First-principles data

Q: What does DFT-r2SCAN give for the (11-20) surface of Ag$_{2}$Cu$_{2}$In (R-3m, no. 166) (10.1-Å-thick slab)?
A: The surface energy is 0.60 J/m2.

Task: estimate the r2SCAN+rVV10 result for the (110) surface of Hg$_{2}$SSe (I-42d, no. 122) (10.6-Å-thick slab).
Answer: surface energy 0.34 J/m2

Q: What does DFT (LDA) give for the (010) surface of ZnGaSnSb$_{3}$ (Imm2, no. 44) (8.9-Å-thick slab) (remark: doubtful: it includes the strain energy of another functional's geometry)?
A: The surface energy is 0.62 J/m2.

Task: estimate the SevenNet-0 (machine-learned potential) result for the (010) surface of Ta$_{3}$Nb$_{2}$C$_{5}$ (Immm, no. 71) (8.9-Å-thick slab).
Answer: surface energy 1.62 J/m2

Task: estimate the DFT-r2SCAN result for the (11-20) surface of VMo$_{2}$C$_{2}$ (R-3m, no. 166) (7.4-Å-thick slab).
Answer: surface energy 3.04 J/m2

Task: estimate the rev-vdW-DF2 result for the (010) surface of Sc$_{2}$TiRu$_{3}$Si$_{3}$ (Amm2, no. 38) (5.8-Å-thick slab) (remark: doubtful: it includes the strain energy of another functional's geometry).
Answer: surface energy 2.42 J/m2

Task: estimate the r2SCAN+rVV10 result for the (101) surface of NaTlO$_{2}$ (I4$_{1}$/amd, no. 141) (4.3-Å-thick slab).
Answer: surface energy 0.70 J/m2

Q: What does r2SCAN+D3(BJ) give for the (100) surface of In2W3O12 (Pbcn) (13.5 Å film)?
A: The surface energy is 0.47 J/m2.

Task: estimate the DFT-r2SCAN result for the (11-20) surface of Mg$_{4}$PtPdGe$_{2}$ (P-6m2, no. 187) (6.6-Å-thick slab).
Answer: surface energy 0.99 J/m2

Q: What does DFT-PBEsol give for the (010) surface of La$_{2}$Ni$_{2}$Ga (C2/c, no. 15) (5.5-Å-thick slab)?
A: The surface energy is 1.10 J/m2.

Task: estimate the DFT-PBEsol result for the (001) surface of Ti$_{4}$MnSe$_{8}$ (F-43m, no. 216) (10.4-Å-thick slab).
Answer: surface energy 0.25 J/m2

Q: What does PET-OMat-S (machine-learned potential) give for the (010) surface of Mn$_{2}$HfWO$_{8}$ (Cmmm, no. 65) (10.5-Å-thick slab) (remark: not the ground state)?
A: The surface energy is 0.26 J/m2.

Q: What does DFT-PBEsol give for the (100) surface of CaMnFeSi$_{2}$ (I-4m2, no. 119) (5.8-Å-thick slab)?
A: The surface energy is 1.88 J/m2.

Task: estimate the DFT-r2SCAN result for the (10-11) surface of Fe$_{2}$O$_{3}$ (iron(III) oxide) (R-3c, no. 167) (5.8-Å-thick slab) (remark: doubtful: it includes the strain energy of another functional's geometry).
Answer: surface energy 1.06 J/m2
As measured, Fe2O3 (haematite, R-3c) has a mean surface energy of 1.357 J/m² (surface free energy in vacuo).

Task: estimate the MACE-MPA-0 (machine-learned potential) result for the (111) surface of L1₂-ordered Pd$_{3}$Ag (11.3-Å-thick slab).
Answer: surface energy 1.21 J/m2

Task: estimate the DFT-HSE06 result for the (010) surface of Sr2ZnGeN (P21/m) (9.4 Å film) (remark: doubtful: it includes the strain energy of another functional's geometry).
Answer: surface energy 0.90 J/m2